Relaxed structures from a DFT study of these cases:
- an O vacancy with added H near the interface of amorphous La2O3 on amorphous SiO2
- an O vacancy near the interface of amorphous La2O3 on amorphous SiO2

They can include metastable forms and reference structures, such as a clean host or a free molecule. Learned potentials proposed many of the starting structures, and made any amorphous part.

A periodic cell (HLa36O123Si35, net moment 1 μB), relaxed in r2SCAN:
195
Lattice="11 0 0 0 11 0 0 0 26.0342" pbc="T T T"
O 4.559 5.76 0.016
Si 1.352 3.876 0.081
La 4.887 10.44 0.059
O 5.726 8.089 0.265
O 0.932 8.181 0.349
La 1.323 0.845 0.483
O 7.399 10.823 0.572
O 9.966 0.412 0.821
La 8.699 2.971 0.764
O 2.723 3.33 0.837
O 0.109 3.276 0.93
La 10.31 6.432 0.92
O 3.006 10.436 1.094
La 2.79 7.001 1.393
O 6.095 3.234 1.536
O 8.751 4.969 2.174
La 7.234 8.95 2.425
O 5.376 10.531 2.425
O 0.872 6.074 2.607
O 9.517 8.302 2.598
O 8.603 2.016 2.834
La 6.444 5.269 2.813
O 4.078 5.698 2.927
O 1.281 0.882 2.952
La 10.031 0.006 3.301
La 2.71 3.78 3.321
La 6.362 1.485 3.434
O 2.671 8.275 3.401
La 3.145 10.6 3.486
O 6.373 7.46 3.997
O 4.06 2.159 4.073
La 9.659 3.874 4.178
La 0.194 7.567 4.252
O 7.865 10.288 4.305
O 6.963 3.967 4.562
O 0.998 3.59 4.872
La 3.982 7.123 4.956
O 0.25 9.829 5.021
O 10.078 1.63 5.051
O 3.565 4.889 5.605
O 10.041 5.738 5.604
O 6.22 1.316 5.797
La 1.202 1.447 5.812
La 7.376 8.532 6.021
O 2.982 10.636 5.968
O 1.802 7.342 6.139
La 5.301 3.426 6.188
La 8.415 0.986 6.478
La 1.417 5.069 6.755
O 5.216 8.168 6.812
La 1.305 9.412 7.146
O 8.678 3.055 7.593
O 7.34 10.263 7.621
La 4.846 10.6 7.623
O 1.499 2.732 7.737
La 8.766 5.558 7.729
O 8.82 7.88 7.7
O 10.532 0.207 7.818
O 6.227 4.97 7.992
O 4.974 2.04 8.312
O 10.866 5.113 8.555
O 2.76 10.143 8.711
O 2.845 5.41 8.878
La 4.827 6.766 8.927
La 9.211 9.731 9.15
La 10.516 2.654 9.174
La 6.967 2.994 9.303
La 3.136 2.987 9.43
O 5.135 9.103 9.74
O 8.694 1.39 10.077
O 8.531 4.611 10.098
La 0.935 6 10.391
O 10.864 8.299 10.381
O 1.069 3.61 10.728
H 3.001 7.311 10.884
La 3.102 9.998 10.915
O 2.769 1.306 11.058
O 5.973 6.516 11.058
O 8.495 9.832 11.411
O 6.535 2.76 11.638
O 4.069 3.917 11.611
La 6.359 8.766 11.658
La 7.958 5.295 12.129
La 8.305 1.08 12.263
O 5.47 10.943 12.255
Si 5.314 3.364 12.504
La 1.942 2.663 12.639
La 10.236 8.715 12.586
O 10.575 6.232 12.659
O 10.93 1.47 12.841
La 4.186 6.252 12.801
O 1.566 9.572 12.904
O 1.907 5.152 13.142
O 8.792 3.35 13.267
O 5.873 4.639 13.324
O 8.162 7.583 13.342
O 4.654 2.205 13.487
Si 4.952 0.596 13.615
Si 0.532 5.647 13.828
O 5.689 7.713 13.951
O 9.568 10.647 14
O 3.517 10.994 14.079
Si 10.648 0.791 14.295
Si 2.137 10.147 14.286
Si 7.151 7.743 14.612
O 6.17 0.437 14.705
Si 9.471 3.465 14.713
O 10.786 4.452 14.654
O 1.064 0.214 14.933
O 0.918 6.841 14.924
O 10.02 2.012 15.23
O 2.505 8.905 15.279
O 3.508 6.362 15.417
O 7.382 9.159 15.394
O 8.332 4.078 15.725
O 7.488 6.587 15.713
Si 2.215 7.387 15.725
Si 6.741 10.528 15.927
O 5.681 4.786 16.216
Si 7.288 5.139 16.379
Si 4.257 5.436 16.59
O 7.854 0.361 16.757
O 5.471 10.236 16.894
O 3.143 4.313 16.957
O 2.091 7.399 17.343
O 0.994 2.899 17.736
O 4.478 6.443 17.841
O 7.639 5.169 17.978
Si 8.321 1.15 18.076
O 9.93 1.338 18.142
O 7.599 2.594 18.194
Si 2.407 3.543 18.176
Si 3.334 7.46 18.399
Si 5.21 9.895 18.443
O 3.426 2.379 18.632
O 3.93 8.934 18.552
Si 10.787 2.56 18.772
O 9.791 3.834 18.942
Si 8.168 3.946 18.897
O 6.557 9.188 19.049
O 4.869 0.251 19.265
O 7.898 0.38 19.425
O 1.99 4.544 19.39
Si 3.787 1.315 19.792
O 2.857 6.954 19.833
Si 7.619 9.928 20.033
O 0.413 2.182 20.228
O 2.458 0.529 20.277
O 9.056 9.207 20.265
O 7.626 4.062 20.417
Si 2.526 5.545 20.538
O 4.409 2.182 21.016
Si 1.129 1.004 21.092
O 3.867 4.844 21.101
O 0.342 8.209 21.224
O 0.061 10.805 21.179
Si 10.271 9.413 21.343
O 6.816 10.112 21.417
O 1.498 5.93 21.741
Si 4.402 3.546 21.882
Si 7.459 3.809 21.997
Si 1.345 7.477 22.268
O 2.872 8.083 22.263
O 5.885 3.862 22.398
O 1.654 1.531 22.531
O 8.017 2.349 22.473
O 8.168 4.99 22.821
O 9.563 9.41 22.786
Si 6.306 10.073 22.914
O 4.754 9.675 23.135
O 3.493 3.34 23.211
Si 3.875 8.347 23.483
O 6.385 0.538 23.594
Si 2.459 2.182 23.784
O 4.912 7.167 23.835
O 0.829 7.752 23.772
O 7.178 9.009 23.759
Si 7.569 1.639 23.874
O 9.005 7.115 24.033
Si 8.761 8.69 23.964
Si 8.327 5.654 24.286
O 8.811 0.837 24.563
O 1.349 2.96 24.699
O 3.38 1.32 24.797
O 0.968 10.325 24.752
O 7.003 2.705 24.912
O 3.043 8.644 24.857
O 6.882 5.931 25.011
Si 1.335 8.809 24.966
O 9.239 4.87 25.312
Si 5.54 6.809 25.319
O 9.181 9.292 25.402
La 4.873 3.478 25.709
O 1.366 5.453 25.936
Si 8.837 10.824 25.883

A periodic cell (HLa36O123Si35, charge +3), relaxed in r2SCAN:
195
Lattice="11 0 0 0 11 0 0 0 26.0342" pbc="T T T"
La 4.879 10.524 0.003
O 0.876 8.091 0.34
O 5.822 8.198 0.313
La 1.331 0.786 0.397
O 4.709 5.86 0.401
O 7.393 10.919 0.575
O 2.774 3.232 0.694
La 10.444 6.163 0.715
O 9.945 0.501 0.826
La 8.645 2.96 0.758
O 0.137 3.483 0.896
O 2.984 10.307 1.09
La 2.791 7.179 1.419
O 5.987 3.308 1.567
O 8.736 5.035 2.127
La 7.245 9.156 2.445
O 0.941 6.12 2.533
O 5.355 10.728 2.451
La 6.331 5.399 2.772
O 1.365 1.114 2.857
O 8.549 2.115 2.891
La 2.564 3.866 3.041
O 9.525 8.744 2.966
La 10.08 0.175 3.309
O 4.035 5.653 3.419
O 2.652 8.33 3.39
La 3.102 10.616 3.429
La 6.347 1.641 3.484
O 6.373 7.636 3.982
La 9.595 4.067 4.159
La 0.275 7.715 4.15
O 7.874 10.56 4.411
O 3.664 2.472 4.529
O 6.874 4.063 4.544
O 1.034 3.913 4.771
O 0.632 10.144 4.928
O 10.209 1.859 5.045
La 4.073 7.455 5.143
La 1.426 1.744 5.547
O 9.999 5.945 5.553
O 3.489 10.126 5.819
O 6.176 1.456 5.86
La 7.642 8.617 5.948
O 1.738 7.554 6.138
La 5.235 3.653 6.22
La 8.46 1.157 6.388
La 1.472 5.259 6.665
O 3.858 5.613 6.816
O 5.574 8.252 6.907
La 1.499 9.691 7.002
La 5.093 10.758 7.414
O 1.731 2.909 7.541
O 8.809 3.186 7.601
O 7.538 10.409 7.597
La 8.903 5.697 7.738
O 10.691 0.339 7.802
O 8.996 8.018 7.755
O 6.532 5.061 8.038
O 5.184 2.243 8.329
O 0.064 5.19 8.478
O 2.959 10.95 8.589
La 5.03 6.742 8.75
La 10.678 2.616 8.955
La 9.372 9.879 9.128
La 7.133 3.142 9.324
La 3.126 2.275 9.351
O 4.733 8.854 9.923
O 8.906 1.461 10.031
O 8.821 4.877 10.238
O 3.043 6.111 10.313
H 3.224 5.159 10.434
O 0.232 8.499 10.536
O 1.135 3.526 10.638
La 0.566 5.86 10.587
La 2.741 9.879 10.791
O 6.037 6.515 11.134
O 2.513 1.05 11.183
O 8.47 9.814 11.328
O 4.079 3.681 11.397
O 6.53 2.469 11.57
La 6.326 8.825 11.639
La 8.504 1.151 12.223
La 7.969 5.365 12.253
O 4.795 10.49 12.35
Si 5.283 3.121 12.355
La 1.881 2.641 12.645
La 4.247 6.043 12.704
La 10.226 8.772 12.676
O 10.453 6.236 12.794
O 10.983 1.358 12.999
O 1.82 5.17 13.039
O 1.613 9.502 13.018
O 5.791 4.421 13.186
O 4.541 2.019 13.322
O 8.842 3.344 13.251
O 8.08 7.667 13.296
Si 4.688 0.414 13.658
O 5.599 7.673 13.813
Si 0.503 5.615 13.884
O 9.425 10.637 13.992
O 3.292 0.129 14.431
Si 10.565 0.689 14.435
Si 2.056 10.069 14.462
O 6.051 0.267 14.562
Si 7.042 7.731 14.565
Si 9.472 3.419 14.734
O 10.837 4.345 14.656
O 0.913 6.777 14.963
O 0.825 10.921 15.138
O 9.939 1.955 15.284
O 2.549 8.796 15.346
O 3.506 6.242 15.381
O 7.253 9.089 15.416
O 7.376 6.491 15.561
O 8.319 4.063 15.684
Si 2.238 7.276 15.76
Si 6.629 10.496 15.893
O 5.649 4.672 16.163
Si 7.236 5.082 16.344
Si 4.229 5.314 16.583
O 7.737 0.373 16.685
O 3.105 4.201 16.928
O 5.375 10.231 16.875
O 2.095 7.239 17.365
O 0.942 2.821 17.711
O 4.476 6.317 17.83
O 7.601 5.139 17.93
Si 8.233 1.111 18.041
O 9.844 1.291 18.091
O 7.523 2.562 18.191
Si 2.356 3.459 18.164
Si 3.346 7.342 18.412
Si 5.164 9.828 18.424
O 3.917 8.826 18.516
O 3.38 2.312 18.649
Si 10.721 2.494 18.737
O 9.736 3.781 18.908
Si 8.117 3.915 18.873
O 6.527 9.121 18.998
O 4.815 0.16 19.275
O 7.838 0.304 19.378
O 1.94 4.49 19.353
Si 3.732 1.226 19.79
O 2.883 6.867 19.86
Si 7.578 9.852 20.003
O 2.391 0.442 20.247
O 0.345 2.108 20.192
O 9.015 9.143 20.278
O 7.58 4.066 20.396
Si 2.48 5.457 20.524
O 4.357 2.068 21.039
Si 1.067 0.934 21.051
O 3.796 4.725 21.104
O 0.356 8.172 21.223
O 10.988 10.754 21.196
Si 10.242 9.339 21.342
O 6.759 10.009 21.392
O 1.456 5.858 21.728
Si 4.362 3.445 21.874
Si 7.406 3.83 21.973
Si 1.337 7.402 22.258
O 2.886 7.964 22.321
O 5.836 3.806 22.398
O 1.624 1.468 22.484
O 8.002 2.4 22.497
O 8.039 5.071 22.794
O 9.569 9.284 22.809
Si 6.304 9.988 22.904
O 3.495 3.243 23.246
O 4.766 9.573 23.225
O 6.412 0.468 23.564
Si 3.858 8.256 23.555
Si 2.439 2.073 23.735
O 0.799 7.666 23.768
O 7.178 8.927 23.759
Si 7.546 1.621 23.851
O 4.848 7.065 24.028
Si 8.757 8.652 24.019
O 8.993 7.075 24.247
Si 8.264 5.616 24.291
O 8.818 0.876 24.553
O 1.307 2.847 24.654
O 3.315 1.169 24.757
O 0.89 10.243 24.768
O 6.927 2.627 24.939
O 2.988 8.595 24.899
Si 1.284 8.729 24.947
O 6.846 5.858 25.106
O 9.191 4.714 25.211
O 9.148 9.335 25.436
Si 5.588 6.851 25.481
La 4.915 3.616 25.615
O 1.56 5.411 25.805
Si 8.83 10.878 25.873
Si 1.417 3.835 25.989

A periodic cell (HLa36O123Si35, charge +4, net moment 1 μB), relaxed in r2SCAN:
195
Lattice="11 0 0 0 11 0 0 0 26.0342" pbc="T T T"
Si 1.217 3.946 0.034
La 4.917 10.486 0.006
O 5.939 8.17 0.292
La 1.356 0.843 0.393
O 4.692 5.866 0.355
O 0.979 8.151 0.451
La 8.76 2.973 0.657
O 2.695 3.643 0.709
La 10.145 6.569 0.736
O 7.419 10.915 0.667
O 9.993 0.454 0.816
O 0.111 3.288 1.034
O 3.067 10.521 1.089
La 2.627 6.718 1.504
O 5.471 3.163 1.741
O 8.639 5.069 2.028
La 7.218 9.004 2.385
O 5.402 10.527 2.498
O 0.541 6.022 2.583
O 8.636 2.153 2.784
O 9.524 8.622 2.791
La 6.351 5.271 2.854
O 1.548 1.129 2.958
La 3.067 3.355 3.039
La 10.088 0.132 3.252
O 2.587 8.138 3.343
La 6.437 1.521 3.398
O 3.99 5.485 3.438
La 3.159 10.437 3.435
La 10.169 4.067 3.713
O 6.377 7.514 3.999
La 0.248 7.676 4.182
O 8.003 10.586 4.358
O 4.075 1.946 4.598
O 6.7 3.859 4.569
O 1.444 3.7 4.688
O 0.618 10.082 4.921
O 10.268 1.88 4.969
La 4.071 7.359 5.149
O 10.229 5.672 5.442
La 1.394 1.549 5.61
O 5.972 1.202 5.775
La 7.637 8.668 5.92
O 3.459 9.867 5.881
O 1.747 7.442 6.14
La 8.515 1.217 6.318
La 5.287 3.61 6.333
La 1.537 5.121 6.585
O 3.916 5.535 6.831
O 5.616 8.182 6.923
La 1.465 9.532 7.024
O 1.795 2.829 7.539
O 9.136 8.003 7.546
O 7.571 10.435 7.521
O 10.61 0.414 7.638
O 8.813 3.132 7.63
La 8.979 5.623 7.567
La 5.035 10.535 7.551
O 6.595 5.027 8.008
O 5.291 2.186 8.354
O 0.08 5.108 8.403
O 2.869 10.904 8.562
La 5.075 6.711 8.773
La 10.725 2.574 8.937
La 9.388 9.895 9.068
La 3.19 2.248 9.353
La 7.202 3.153 9.376
O 4.805 8.946 9.767
O 8.974 1.448 10.043
O 8.892 4.925 10.243
O 3.043 6.152 10.336
H 3.234 5.201 10.45
O 0.287 8.739 10.413
La 0.549 5.756 10.544
O 1.174 3.527 10.611
La 2.671 9.86 10.772
O 2.497 1.038 11.149
O 6.031 6.552 11.107
O 8.462 9.801 11.254
O 4.108 3.673 11.361
O 6.537 2.418 11.573
La 6.317 8.854 11.616
La 8.529 1.159 12.227
Si 5.3 3.112 12.337
La 7.993 5.413 12.256
O 4.768 10.477 12.35
La 10.232 8.803 12.61
La 1.915 2.623 12.655
La 4.251 6.036 12.739
O 10.48 6.265 12.746
O 0.005 1.383 13.005
O 1.816 5.142 13.034
O 1.577 9.528 13.006
O 5.817 4.419 13.15
O 8.83 3.369 13.23
O 4.531 2.024 13.3
O 8.089 7.71 13.287
Si 4.668 0.416 13.649
O 5.609 7.667 13.792
Si 0.502 5.63 13.864
O 9.443 10.64 13.951
O 3.252 0.169 14.399
Si 10.564 0.703 14.432
Si 2.035 10.089 14.453
O 6.017 0.273 14.568
O 10.8 4.385 14.645
Si 7.046 7.753 14.559
Si 9.448 3.442 14.723
O 0.918 6.8 14.93
O 0.809 10.929 15.15
O 9.912 1.97 15.258
O 2.559 8.816 15.312
O 3.496 6.264 15.38
O 7.221 9.109 15.418
O 7.39 6.507 15.545
O 8.292 4.074 15.675
Si 2.229 7.303 15.746
Si 6.619 10.523 15.904
O 5.631 4.722 16.161
Si 7.224 5.107 16.344
O 7.761 0.405 16.639
Si 4.217 5.361 16.605
O 5.399 10.295 16.933
O 3.097 4.252 16.97
O 2.075 7.291 17.348
O 0.915 2.904 17.737
O 4.456 6.384 17.836
O 7.574 5.157 17.935
Si 8.238 1.143 18.004
O 9.845 1.346 18.074
O 7.504 2.581 18.162
Si 2.336 3.516 18.203
Si 3.317 7.409 18.409
O 3.885 8.895 18.511
Si 5.145 9.886 18.475
O 3.341 2.349 18.682
Si 10.696 2.549 18.754
O 9.689 3.814 18.95
Si 8.07 3.927 18.881
O 6.48 9.157 19.088
O 4.787 0.214 19.332
O 7.845 0.322 19.33
O 1.932 4.538 19.403
Si 3.705 1.287 19.839
O 2.832 6.947 19.854
Si 7.572 9.912 20.029
O 0.318 2.157 20.209
O 2.377 0.507 20.334
O 8.997 9.189 20.334
O 7.495 4.031 20.402
Si 2.475 5.538 20.544
Si 1.036 1.007 21.097
O 4.316 2.159 21.079
O 3.831 4.844 21.094
O 10.974 10.812 21.236
O 0.333 8.217 21.303
Si 10.231 9.398 21.386
O 6.789 10.179 21.427
O 1.464 5.913 21.77
Si 4.324 3.55 21.89
Si 7.362 3.821 21.986
Si 1.329 7.449 22.322
O 2.877 8.009 22.352
O 1.547 1.579 22.542
O 7.941 2.39 22.539
O 5.8 3.839 22.47
O 8.061 5.042 22.783
O 9.569 9.373 22.861
Si 6.282 10.063 22.913
O 3.389 3.417 23.234
O 4.75 9.621 23.204
Si 3.875 8.293 23.561
O 6.341 0.51 23.66
Si 2.355 2.246 23.763
O 7.156 8.998 23.759
Si 7.503 1.638 23.908
O 0.836 7.71 23.855
O 4.881 7.106 24.009
Si 8.725 8.688 24.01
O 8.944 7.107 24.186
Si 8.269 5.62 24.265
O 8.774 0.868 24.602
O 1.215 2.97 24.718
O 3.284 1.407 24.807
O 0.947 10.266 24.837
O 3.06 8.639 24.941
O 6.925 2.654 25.016
Si 1.364 8.756 25.037
O 6.844 5.826 25.077
O 9.237 4.803 25.224
Si 5.607 6.844 25.462
O 9.117 9.299 25.473
La 4.836 3.604 25.576
O 1.106 5.517 25.877
Si 8.829 10.855 25.914

A periodic cell (HLa36O123Si35, charge +2, net moment 1 μB), relaxed in r2SCAN:
195
Lattice="11 0 0 0 11 0 0 0 26.0342" pbc="T T T"
La 4.871 10.507 0.07
O 4.714 5.836 0.344
O 5.811 8.188 0.304
La 1.337 0.851 0.425
O 0.893 8.121 0.371
O 7.398 10.931 0.607
O 2.745 3.319 0.728
O 9.955 0.52 0.824
La 8.665 3.003 0.763
La 10.386 6.262 0.778
O 0.127 3.48 0.91
O 2.966 10.393 1.129
La 2.791 7.097 1.443
O 5.983 3.253 1.528
O 8.686 5.036 2.144
La 7.269 9.097 2.448
O 5.34 10.656 2.463
O 0.894 6.089 2.553
La 6.239 5.364 2.738
O 9.579 8.67 2.845
O 1.367 1.173 2.894
O 8.554 2.124 2.872
La 2.365 3.852 3.109
La 10.088 0.162 3.291
O 3.921 5.632 3.295
La 6.389 1.587 3.421
O 2.635 8.316 3.373
La 3.065 10.583 3.491
O 6.346 7.563 3.909
La 0.246 7.671 4.168
La 9.393 4.112 4.257
O 7.954 10.465 4.359
O 6.793 4.012 4.484
O 3.488 2.543 4.677
O 0.855 4.028 4.913
O 0.674 10.133 4.904
O 10.14 1.836 5.014
La 4.095 7.436 5.13
O 9.452 6.219 5.446
La 1.298 1.747 5.617
O 6.221 1.432 5.735
La 7.782 8.404 5.909
O 3.538 9.892 5.861
O 1.684 7.462 6.142
La 5.212 3.506 6.217
La 8.432 1.062 6.379
La 1.638 5.196 6.807
O 3.933 5.58 6.76
O 5.71 8.092 6.829
La 1.506 9.626 7.023
O 1.75 2.856 7.61
O 8.826 3.132 7.552
O 7.592 10.297 7.571
La 5.135 10.447 7.59
O 10.713 0.321 7.753
La 8.875 5.64 7.807
O 8.99 7.939 7.903
O 6.531 4.936 8.062
O 5.213 2.046 8.316
O 0.069 5.165 8.487
O 2.913 10.806 8.607
La 5.115 6.675 8.745
La 10.661 2.608 8.988
La 9.378 9.86 9.142
La 7.124 3.015 9.306
La 3.153 2.107 9.364
O 4.98 8.975 9.62
O 8.908 1.384 10.024
O 3.066 5.926 10.101
O 8.818 4.731 10.211
H 3.323 5.01 10.328
O 1.14 3.471 10.65
La 0.65 5.829 10.59
O 0.374 8.48 10.556
La 2.716 9.737 10.859
O 6.076 6.509 11.042
O 2.508 0.95 11.216
O 4.103 3.615 11.327
O 8.511 9.791 11.352
O 6.551 2.433 11.572
La 6.277 8.791 11.595
La 8.509 1.117 12.241
La 7.957 5.344 12.199
Si 5.304 3.129 12.325
O 4.903 10.57 12.318
La 1.92 2.602 12.632
La 4.199 6.088 12.684
La 10.233 8.752 12.685
O 10.465 6.218 12.754
O 10.964 1.427 13.022
O 1.816 5.151 13.035
O 5.827 4.445 13.109
O 1.522 9.607 13.06
O 4.561 2.062 13.338
O 8.812 3.341 13.261
O 8.109 7.632 13.301
Si 4.738 0.452 13.64
O 5.629 7.616 13.829
Si 0.495 5.612 13.866
O 9.493 10.633 14.027
O 3.347 0.122 14.405
Si 10.586 0.737 14.457
Si 2.054 10.138 14.48
O 6.084 0.325 14.58
Si 7.067 7.723 14.558
Si 9.449 3.437 14.735
O 10.808 4.375 14.669
O 0.903 6.798 14.932
O 0.889 0.062 15.183
O 9.915 1.981 15.309
O 3.484 6.288 15.376
O 2.502 8.845 15.362
O 7.265 9.114 15.372
O 7.414 6.542 15.626
O 8.302 4.084 15.696
Si 2.212 7.315 15.744
Si 6.656 10.51 15.881
O 5.642 4.727 16.148
Si 7.234 5.115 16.352
Si 4.221 5.367 16.566
O 7.772 0.364 16.693
O 3.105 4.249 16.932
O 5.407 10.243 16.874
O 2.073 7.271 17.356
O 0.943 2.867 17.723
O 4.466 6.367 17.818
O 7.579 5.145 17.947
Si 8.252 1.119 18.04
O 9.863 1.309 18.113
O 7.533 2.566 18.185
Si 2.358 3.507 18.167
Si 3.33 7.387 18.395
Si 5.165 9.858 18.42
O 3.902 8.873 18.498
O 3.379 2.353 18.645
Si 10.726 2.526 18.748
O 9.73 3.803 18.917
Si 8.109 3.923 18.874
O 6.511 9.145 19.029
O 4.814 0.199 19.26
O 7.846 0.322 19.381
O 1.949 4.533 19.365
Si 3.739 1.269 19.783
O 2.88 6.918 19.852
Si 7.569 9.883 20.021
O 0.356 2.15 20.205
O 2.403 0.487 20.258
O 9.004 9.168 20.302
O 7.572 4.065 20.399
Si 2.495 5.508 20.527
O 4.372 2.117 21.025
Si 1.075 0.971 21.061
O 3.822 4.78 21.092
O 0.342 8.2 21.247
O -0.001 10.785 21.18
Si 10.239 9.38 21.355
O 6.755 10.068 21.408
O 1.478 5.904 21.74
Si 4.37 3.492 21.865
Si 7.415 3.835 21.978
Si 1.339 7.446 22.28
O 2.88 8.022 22.328
O 5.844 3.832 22.406
O 1.618 1.494 22.503
O 8.005 2.397 22.488
O 8.077 5.062 22.793
O 9.572 9.365 22.825
Si 6.296 10.037 22.921
O 3.478 3.294 23.217
O 4.76 9.615 23.229
O 6.396 0.514 23.586
Si 3.859 8.298 23.563
Si 2.433 2.13 23.743
O 0.811 7.714 23.791
O 7.178 8.974 23.764
Si 7.553 1.646 23.86
O 4.848 7.096 24.002
Si 8.758 8.694 24.015
O 9.002 7.115 24.179
Si 8.29 5.65 24.278
O 8.81 0.876 24.559
O 1.306 2.913 24.655
O 3.327 1.258 24.778
O 0.913 10.282 24.802
O 6.965 2.684 24.928
O 3.006 8.629 24.921
Si 1.3 8.766 24.986
O 6.869 5.901 25.072
O 9.222 4.788 25.23
O 9.142 9.346 25.449
Si 5.589 6.852 25.452
La 4.892 3.57 25.618
O 1.484 5.47 25.819
Si 8.829 10.892 25.892
Si 1.387 3.893 26.003

A periodic cell (HLa36O123Si35, net moment 1 μB), relaxed in r2SCAN:
195
Lattice="11 0 0 0 11 0 0 0 26.0342" pbc="T T T"
O 4.563 5.76 0.024
Si 1.354 3.882 0.071
La 4.881 10.437 0.068
O 5.734 8.087 0.263
O 0.93 8.179 0.355
La 1.324 0.856 0.47
O 7.394 10.834 0.572
O 9.961 0.42 0.81
La 8.698 2.974 0.771
O 2.723 3.334 0.829
O 0.107 3.285 0.913
La 10.311 6.421 0.926
O 2.996 10.434 1.09
La 2.792 6.997 1.399
O 6.103 3.229 1.526
O 8.755 4.962 2.19
La 7.239 8.951 2.423
O 5.371 10.529 2.436
O 0.875 6.078 2.618
O 9.515 8.285 2.599
O 8.6 2.01 2.84
La 6.438 5.269 2.8
O 1.301 0.943 2.927
O 4.075 5.682 2.945
La 10.052 0.029 3.288
La 2.685 3.771 3.317
La 6.365 1.479 3.439
O 2.701 8.265 3.389
La 3.105 10.582 3.491
O 6.397 7.465 3.994
O 4.103 2.232 4.114
La 9.619 3.868 4.233
La 0.176 7.562 4.252
O 7.894 10.278 4.323
O 6.966 3.97 4.547
O 0.999 3.591 4.896
O 0.367 9.858 4.917
O 10.085 1.615 5.049
La 4.009 7.135 4.963
O 10.066 5.713 5.637
O 3.575 4.921 5.658
O 6.263 1.316 5.813
La 1.204 1.45 5.847
O 3.026 10.645 5.939
La 7.443 8.571 6.013
O 1.819 7.345 6.11
La 5.302 3.422 6.157
La 8.454 0.994 6.512
La 1.417 5.096 6.743
O 5.262 8.166 6.836
La 1.252 9.398 7.095
O 9.225 8.054 7.415
O 8.738 3.137 7.528
La 4.824 10.584 7.609
O 10.592 0.237 7.716
O 1.51 2.796 7.746
O 7.376 10.244 7.678
La 8.825 5.692 7.781
O 6.283 4.986 8.027
O 4.963 2.052 8.29
O 10.894 5.228 8.599
O 2.72 10.196 8.632
La 4.899 6.762 8.929
O 2.878 5.481 8.969
La 9.302 9.727 9.13
La 10.532 2.763 9.161
La 7.009 2.971 9.226
La 3.149 2.981 9.419
O 4.998 9.062 9.803
O 8.802 1.373 9.982
O 8.582 4.478 10.11
La 1.038 6.049 10.423
O 0.234 8.614 10.44
O 1.087 3.68 10.754
La 2.821 9.963 10.837
O 2.631 1.284 10.986
O 5.885 6.52 11.17
H 3.069 7.349 11.206
O 8.502 9.897 11.403
O 6.487 2.451 11.54
O 4.118 3.83 11.597
La 6.39 8.82 11.587
La 8.033 5.396 12.045
La 8.481 1.158 12.197
Si 5.366 3.182 12.432
O 4.908 10.568 12.367
La 1.949 2.648 12.63
La 10.258 8.766 12.582
O 10.65 6.274 12.658
O 10.983 1.436 12.947
La 4.306 6.056 12.868
O 1.569 9.659 13.046
O 8.843 3.416 13.203
O 5.995 4.438 13.234
O 1.96 5.131 13.181
O 8.17 7.628 13.334
O 4.619 2.08 13.409
Si 4.771 0.466 13.677
Si 0.574 5.651 13.836
O 5.673 7.729 13.883
O 9.499 10.667 14.002
O 3.372 0.153 14.441
Si 10.591 0.774 14.391
Si 2.062 10.184 14.475
O 6.127 0.321 14.597
O 10.801 4.458 14.643
Si 7.132 7.76 14.578
Si 9.464 3.5 14.678
O 0.94 6.825 14.951
O 0.899 0.129 15.15
O 9.94 2.039 15.239
O 3.532 6.363 15.442
O 2.494 8.899 15.385
O 7.362 9.133 15.422
O 8.314 4.103 15.678
O 7.426 6.579 15.663
Si 2.223 7.365 15.768
Si 6.715 10.52 15.89
O 5.66 4.764 16.187
Si 7.265 5.138 16.348
Si 4.253 5.418 16.616
O 7.816 0.4 16.691
O 5.457 10.257 16.882
O 3.131 4.301 16.962
O 2.094 7.324 17.384
O 0.983 2.891 17.731
O 7.625 5.171 17.945
O 4.495 6.405 17.876
Si 8.293 1.157 18.029
O 9.903 1.338 18.108
O 7.577 2.603 18.167
Si 2.388 3.542 18.186
Si 3.348 7.43 18.424
Si 5.198 9.89 18.427
O 3.929 8.913 18.524
O 3.413 2.389 18.654
Si 10.765 2.551 18.752
O 9.775 3.832 18.913
Si 8.152 3.95 18.873
O 6.54 9.179 19.04
O 4.844 0.237 19.255
O 7.869 0.37 19.368
O 1.964 4.558 19.385
Si 3.774 1.306 19.796
O 2.885 6.948 19.868
Si 7.604 9.932 20.014
O 0.384 2.171 20.211
O 2.439 0.526 20.273
O 9.044 9.218 20.255
O 7.623 4.068 20.397
Si 2.514 5.535 20.548
O 4.412 2.153 21.026
Si 1.111 1.005 21.085
O 3.847 4.809 21.094
O 0.326 8.205 21.226
O 0.049 10.803 21.181
Si 10.256 9.413 21.34
O 6.809 10.132 21.401
O 1.489 5.929 21.75
Si 4.404 3.525 21.879
Si 7.461 3.811 21.98
Si 1.332 7.478 22.273
O 2.855 8.091 22.266
O 5.887 3.863 22.378
O 1.642 1.546 22.518
O 8.016 2.349 22.456
O 8.171 4.987 22.809
O 9.549 9.411 22.782
Si 6.296 10.084 22.899
O 4.745 9.68 23.119
O 3.507 3.327 23.215
Si 3.865 8.356 23.481
O 6.376 0.549 23.582
O 7.164 9.018 23.745
Si 2.455 2.179 23.777
O 4.897 7.173 23.837
O 0.818 7.75 23.778
Si 7.567 1.644 23.861
O 8.987 7.118 24.023
Si 8.745 8.694 23.959
Si 8.319 5.653 24.276
O 8.803 0.835 24.551
O 1.351 2.97 24.687
O 3.364 1.308 24.791
O 0.952 10.323 24.752
O 7.007 2.715 24.899
O 3.036 8.653 24.857
O 6.868 5.923 24.991
Si 1.327 8.809 24.971
O 9.229 4.877 25.311
Si 5.535 6.81 25.315
O 9.163 9.294 25.399
La 4.877 3.478 25.704
O 1.37 5.46 25.934
Si 8.829 10.831 25.876
